Within optB88-vdW, rock-salt hafnium monocarbide (biaxial ε_∥ = -0.5%, (110) plane) is found to have a calculated electronic band gap of 0.00 eV.
ordered NaMnAs₀.₅P₀.₅ in #99 was studied in r2SCAN meta-GGA (remark: not the ground state), where its DOS within ~0.2 eV of E_F equals 0.513 states/eV per atom, its spin polarisation of the electronic states near the Fermi level equals -25.88 % and its largest local spin magnetic moment μ_spin equals 2.373 μB.
Within r2SCAN meta-GGA, Co9S8 in Fm-3m (-1% uniaxial strain along [001]) is found to have a D_calc of 5.725 g/cm³, a nearest-neighbor distance averaged over all atoms of 2.123 Å, a shortest Co–neighbor distance in the first coordination shell of 2.076 Å, a d_max from Co to its first coordination shell of 2.458 Å and an average transverse strain of 0.275 %. Measurements on unstrained Co9S8 (pentlandite, Fm-3m) find a density of 5.34 g/cm³ (X-ray cell).
Within DFT (PBE), half-Heusler ScPdSb is found to have a bulk modulus K of 100 GPa.
Within r2SCAN+D3(BJ), ScSbSeTe₂ in #11 (biaxial ε_∥ = -1.5%, (001) plane) is found to have a volume per atom of 29.7 Å³/atom.
ordered Ge₀.₅₆₂₅Si₀.₄₃₇₅ in #6 (biaxial ε_∥ = +1.2%, (100) plane) was studied in Tersoff (force field), where its energy difference ΔE with respect to the unstrained lattice equals 3.466 meV per atom and its mean in-plane stress σ_∥ (positive = tensile) equals 2.122 GPa.
In₃AsSb₂ in #44 was studied in DFT (PBEsol), where its volume per atom equals 32.4 Å³/atom.
Li2O in Fm-3m (+3.6% biaxial strain in the (110) plane) was studied in PBE+D3, where its min. optical phonon freq. at Γ (imag. as negative) equals 368.0 cm-1.